First-principles data

trigonal Na$_2$LaIrH$_8$ (P$\bar{3}$m1) / r2SCAN / volume: 10.9 Å³ per atom
rhombohedral CaNi$_2$RuO$_6$ (R3) / r2SCAN+U / volume: 10.9 Å³ per atom
hexagonal Zr$_4$AuC$_2$S (P$\bar{6}$m2) / r2SCAN / volume: 16.3 Å³ per atom
tetragonal CaCr$_2$Al$_{10}$ (P4/nmm) / r2SCAN / volume: 16.6 Å³ per atom
monoclinic Fe$_2$Rh$_6$Pd (C2/m) / r2SCAN / volume: 13.6 Å³ per atom
orthorhombic Ti$_3$Pt$_3$Zn$_2$ (Immm) / r2SCAN / volume: 14.9 Å³ per atom
Sc4RuSb (P21/m) / r2SCAN / volume: 21.2 Å³ per atom
orthorhombic Ru$_3$Ir$_5$ (Cmmm) / r2SCAN / volume: 13.9 Å³ per atom